- gaseous Mo(NtBu)2H, name: bis(tert-butylimido)hydridomolybdenum: ωB97M-V//ωB97X-D3(BJ) Mo 4d weight in the hole orbital created by vertical ionization 60 %, N 2p weight in the hole orbital created by vertical ionization 18 %, Mo 5s weight in the hole orbital created by vertical ionization 12 %, ionized-orbital character not attributable to occupied free-atom shells (vertical ionization) 5 %, rms radius of the hole orbital for vertical ionization 1.6 Å
- gaseous Mo(C2H4), name: (ethylene)molybdenum: ωB97M-V//ωB97X-D3(BJ) Mo 4d weight in the hole orbital created by vertical ionization 61 %, Mo 5s weight in the hole orbital created by vertical ionization 31 %, C 2p weight in the hole orbital created by vertical ionization 6 %, rms radius of the hole orbital for vertical ionization 1.6 Å
- gaseous Mo(CO)2(PF3), name: dicarbonyl(trifluorophosphine)molybdenum: ωB97M-V//ωB97X-D3(BJ) Mo 4d weight in the hole orbital created by vertical ionization 71 %, O 2p weight in the hole orbital created by vertical ionization 17 %, C 2p weight in the hole orbital created by vertical ionization 8 %, rms radius of the hole orbital for vertical ionization 1.7 Å
- gaseous MoCl2(OMe), name: dichloro(methoxo)molybdenum: ωB97M-V//ωB97X-D3(BJ) Mo 4d weight in the hole orbital created by vertical ionization 73 %, Cl 3p weight in the hole orbital created by vertical ionization 10 %, O 2p weight in the hole orbital created by vertical ionization 9 %, rms radius of the hole orbital for vertical ionization 1.5 Å
- gaseous Mo(NtBu)2(OH), name: bis(tert-butylimido)(hydroxo)molybdenum: ωB97M-V//ωB97X-D3(BJ) Mo 4d weight in the hole orbital created by vertical ionization 62 %, Mo 5s weight in the hole orbital created by vertical ionization 21 %, N 2p weight in the hole orbital created by vertical ionization 9 %, ionized-orbital character not attributable to occupied free-atom shells (vertical ionization) 4 %, rms radius of the hole orbital for vertical ionization 1.5 Å
- gaseous MoCl5, name: molybdenum pentachloride: ωB97M-V//ωB97X-D3(BJ) Mo 4d weight in the hole orbital created by vertical ionization 60 %, Cl 3p weight in the hole orbital created by vertical ionization 37 %, rms radius of the hole orbital for vertical ionization 1.7 Å
- gaseous Mo(iPrCp), name: (isopropylcyclopentadienyl)molybdenum: ωB97M-V//ωB97X-D3(BJ) Mo 4d weight in the hole orbital created by vertical ionization 39 %, C 2p weight in the hole orbital created by vertical ionization 29 %, Mo 5s weight in the hole orbital created by vertical ionization 25 %, ionized-orbital character not attributable to occupied free-atom shells (vertical ionization) 6 %, rms radius of the hole orbital for vertical ionization 2.0 Å
- gaseous Mo(allyl), name: (allyl)molybdenum: ωB97M-V//ωB97X-D3(BJ) Mo 4d weight in the hole orbital created by vertical ionization 60 %, C 2p weight in the hole orbital created by vertical ionization 29 %, Mo 5s weight in the hole orbital created by vertical ionization 5 %, H 1s weight in the hole orbital created by vertical ionization 5 %, rms radius of the hole orbital for vertical ionization 1.6 Å
- gaseous Mo(EtCp)2, name: bis(ethylcyclopentadienyl)molybdenum: ωB97M-V//ωB97X-D3(BJ) Mo 4d weight in the hole orbital created by vertical ionization 80 %, C 2p weight in the hole orbital created by vertical ionization 19 %, rms radius of the hole orbital for vertical ionization 1.6 Å
- gaseous Mo(PhEt)(CO), name: carbonyl(ethylbenzene)molybdenum: ωB97M-V//ωB97X-D3(BJ) Mo 4d weight in the hole orbital created by vertical ionization 80 %, C 2p weight in the hole orbital created by vertical ionization 12 %, rms radius of the hole orbital for vertical ionization 1.6 Å
- gaseous Mo(CO)(PF3), name: carbonyl(trifluorophosphine)molybdenum: ωB97M-V//ωB97X-D3(BJ) (remark: a ground state's spin is unsure) Mo 4d weight in the hole orbital created by vertical ionization 74 %, O 2p weight in the hole orbital created by vertical ionization 8 %, P 3p weight in the hole orbital created by vertical ionization 6 %, C 2p weight in the hole orbital created by vertical ionization 6 %, rms radius of the hole orbital for vertical ionization 1.6 Å
- gaseous MoF3Cl, name: chlorotrifluoromolybdenum: ωB97M-V//ωB97X-D3(BJ) Mo 4d weight in the hole orbital created by vertical ionization 63 %, F 2p weight in the hole orbital created by vertical ionization 18 %, Cl 3p weight in the hole orbital created by vertical ionization 14 %, ionized-orbital character not attributable to occupied free-atom shells (vertical ionization) 5 %, rms radius of the hole orbital for vertical ionization 1.4 Å
- gaseous Mo(iPrCp)H2, name: dihydrido(isopropylcyclopentadienyl)molybdenum: ωB97M-V//ωB97X-D3(BJ) Mo 4d weight in the hole orbital created by vertical ionization 78 %, H 1s weight in the hole orbital created by vertical ionization 10 %, C 2p weight in the hole orbital created by vertical ionization 7 %, rms radius of the hole orbital for vertical ionization 1.4 Å
- gaseous MoCl4, name: molybdenum tetrachloride: ωB97M-V//ωB97X-D3(BJ) Mo 4d weight in the hole orbital created by vertical ionization 59 %, Cl 3p weight in the hole orbital created by vertical ionization 38 %, rms radius of the hole orbital for vertical ionization 1.7 Å
- gaseous Mo(OH)4, name: tetrahydroxomolybdenum: ωB97M-V//ωB97X-D3(BJ) Mo 4d weight in the hole orbital created by vertical ionization 67 %, O 2p weight in the hole orbital created by vertical ionization 24 %, ionized-orbital character not attributable to occupied free-atom shells (vertical ionization) 5 %, rms radius of the hole orbital for vertical ionization 1.4 Å
- gaseous Mo(EtCp)(CO), name: carbonyl(ethylcyclopentadienyl)molybdenum: ωB97M-V//ωB97X-D3(BJ) Mo 4d weight in the hole orbital created by vertical ionization 71 %, C 2p weight in the hole orbital created by vertical ionization 15 %, O 2p weight in the hole orbital created by vertical ionization 11 %, rms radius of the hole orbital for vertical ionization 1.7 Å
- gaseous Mo(CO)(N2), name: carbonyl(dinitrogen)molybdenum: ωB97M-V//ωB97X-D3(BJ) (remark: a ground state's spin is unsure) Mo 4d weight in the hole orbital created by vertical ionization 66 %, C 2p weight in the hole orbital created by vertical ionization 13 %, O 2p weight in the hole orbital created by vertical ionization 11 %, N 2p weight in the hole orbital created by vertical ionization 8 %, rms radius of the hole orbital for vertical ionization 1.9 Å
- gaseous MoCp2, name: bis(cyclopentadienyl)molybdenum: ωB97M-V//ωB97X-D3(BJ) Mo 4d weight in the hole orbital created by vertical ionization 81 %, C 2p weight in the hole orbital created by vertical ionization 18 %, rms radius of the hole orbital for vertical ionization 1.6 Å
- gaseous MoCl2(CO)2, name: dicarbonyldichloromolybdenum: ωB97M-V//ωB97X-D3(BJ) Mo 4d weight in the hole orbital created by vertical ionization 46 %, Cl 3p weight in the hole orbital created by vertical ionization 26 %, C 2p weight in the hole orbital created by vertical ionization 12 %, O 2p weight in the hole orbital created by vertical ionization 12 %, rms radius of the hole orbital for vertical ionization 1.9 Å
- gaseous Mo(CO)2(NO), name: dicarbonyl(nitrosyl)molybdenum: ωB97M-V//ωB97X-D3(BJ) Mo 4d weight in the hole orbital created by vertical ionization 36 %, O 2p weight in the hole orbital created by vertical ionization 19 %, N 2p weight in the hole orbital created by vertical ionization 16 %, C 2p weight in the hole orbital created by vertical ionization 15 %, ionized-orbital character not attributable to occupied free-atom shells (vertical ionization) 7 %, rms radius of the hole orbital for vertical ionization 2.0 Å
- gaseous MoCpCl2, name: dichloro(cyclopentadienyl)molybdenum: ωB97M-V//ωB97X-D3(BJ) Mo 4d weight in the hole orbital created by vertical ionization 64 %, Cl 3p weight in the hole orbital created by vertical ionization 28 %, C 2p weight in the hole orbital created by vertical ionization 5 %, rms radius of the hole orbital for vertical ionization 1.7 Å
- gaseous MoMe3, name: trimethylmolybdenum: ωB97M-V//ωB97X-D3(BJ) Mo 4d weight in the hole orbital created by vertical ionization 70 %, Mo 5s weight in the hole orbital created by vertical ionization 17 %, C 2p weight in the hole orbital created by vertical ionization 9 %, rms radius of the hole orbital for vertical ionization 1.4 Å
- gaseous MoCl3(NEt2), name: trichloro(diethylamido)molybdenum: ωB97M-V//ωB97X-D3(BJ) Mo 4d weight in the hole orbital created by vertical ionization 60 %, Cl 3p weight in the hole orbital created by vertical ionization 30 %, N 2p weight in the hole orbital created by vertical ionization 6 %, rms radius of the hole orbital for vertical ionization 1.7 Å
- gaseous MoH6, name: molybdenum hexahydride: ωB97M-V//ωB97X-D3(BJ) Mo 4d weight in the hole orbital created by vertical ionization 70 %, H 1s weight in the hole orbital created by vertical ionization 28 %, rms radius of the hole orbital for vertical ionization 1.4 Å